Simulation summary

gas-phase dissociative ionization e⁻ + MoO2(OEt) → MoO(OEt) + O⁺ + 2 e⁻; r2SCAN-D4//ωB97X-D3(BJ) (remark: not checked against measurements); thermochemical onset at 0 K: 20.25 eV
surface step WBr* + H* → W* + HBr* on a W(110) surface; r2SCAN+rVV10//rev-vdW-DF2 (remark: the same calculation in rev-vdW-DF2 missed its lab check; a lower minimum lies just before the saddle); activation energy relative to the separately adsorbed reactants: 2.84 eV
slab model of the orthorhombic Pca21 ZrO2 (011) surface (free-standing, 4 cation layers), polar axis c, with 3 H2O taken up on each face and 1 × (H⁺ taken off on the positive face and H⁺ added on the negative face) per 38 Å² cell; one-shot HSE06 on r2SCAN+rVV10 orbitals and geometries (remark: not checked against measurements; some molecules are loosely bound and turn easily; sensitive to the arrangement of H; the k-mesh can miss a band edge); electron affinity χ of the positively poled surface, referenced to the bulk conduction band minimum: 1.93 eV; EA (bulk band edge, negative polar face): 1.90 eV
ordered Ga0.125Al0.875N (space group Cm), interstitial Ta (Ta_i), an ordered alloy; G₀W₀@r2SCAN + r2SCAN relaxation energies (remark: a lower state may be missing; not converged with the cell's size; spin-orbit coupling matters here, and is left out; less sure for a partly filled d or f shell; the host's gap may be too narrow; not checked against measurements); ε(−1/0) − E_v: 4.25 eV
amorphous In-Ga-Zn oxide (In:Ga:Zn = 5:1:3), Zn atom (bonded to 4 O at 1.86 to 2.23 Å), defect-free, quenched sample 4; r2SCAN with semicore states (remark: such values missed their lab check; a learned potential made the glass); electric quadrupole interaction constant C_Q(⁶⁷Zn): 38.9 MHz
cyclo[CH(O)CHCH2CH2CHCH]_ad + O_ad → cyclo[CH(O)CHCH2CHCHCH]_ad + OH_ad on the (211) surface of Ir; r2SCAN+rVV10//rev-vdW-DF2 (remark: the same calculation in rev-vdW-DF2 missed its lab check); activation energy relative to the separately adsorbed reactants: 1.35 eV
WF⁻ formation by electron attachment to gas-phase WF2 with loss of a neutral fluorine atom; ωB97M-V//ωB97X-D3(BJ) (remark: not checked against measurements; a ground state's spin is unsure); thermochemical onset at 0 K: 5.25 eV
(O2)_i in low-density a-InGaZnO4 (ρ = 5.53 g cm⁻³), at a site beside a void where it rests at charge 0 as a triplet O2 molecule, with O bonded to no metal, and O bonded to Zn at 2.38 Å; HSE06 (remark: a learned potential made the glass; not checked against measurements, and a related check on crystals missed; one site in one model); effective electron correlation energy (U): 0.39 eV
Si(100)-(2×1), with one H on each dimer atom, etch step F2(g) → F (on a further Si and a further Si) + F (on its neighbour Si), with the surface's Si-Si parted (the first reaction of F2 near the Ge-Si back bond of (*Si)2(*SiH)GeH; Ge in place of the reacting Si atom), 1.18 nm² cell; rev-vdW-DF2//r2SCAN+rVV10 (remark: not checked against measurements); product energy with respect to the separated reactants: -5.40 eV
amorphous Al2O3 with 7.2 OH per nm², reaction MoCl5 → MoCl4* + Cl* at a full inhibitor layer of butylsilane (bound by SiH3(nBu) + H* → SiC4H11* + H2; 2.7 per nm²), 1.11 nm² cell, gas at 10 Pa; transition-state theory on rev-vdW-DF2//r2SCAN+rVV10 (remark: not checked against measurements; an unconfirmed saddle; one patch of a glass that a learned potential made; the slab has a lower form; with estimated vibrations); log10 of the rate constant from the adsorbed state in s⁻¹ at 400 °C: 5.1
formation of the CF3⁺/Br⁻ ion pair in electron collisions with free CF3Br molecules; CCSD(T)//ωB97X-D3(BJ) (remark: not checked against measurements); thermochemical onset at 0 K: 8.73 eV
H2PO4⁻-mediated Hf–O bond scission in the HfO2 model cluster Hf(OH)3-OHf(OH)3 in water, 3 further explicit waters, etchant at 1 mol/L, a path on which the metal first binds the new group; B3LYP-D4/C-PCM (remark: this method missed its lab check; the metal has fewer neighbors than in many solids, so may react far more easily than its film; the metal may hold too few waters; ωB97M-V's barriers on metals are below measured ones; forms with a further bridge, which can be much lower, were left out); Gibbs free energy increase at 25 °C between the two points that define the ωB97M-V barrier: 58.8 kJ mol⁻¹